Calculated properties

trigonal KPdO6Br (P312); mBEEF (remark: doubtful); hole effective mass (harmonic mean over directions) 4.236 m₀
tetragonal Ag2Cu2TiTe4 (I-42m), -0.75% biaxial strain in the (001) plane; r²SCAN0; computed bandgap 2.44 eV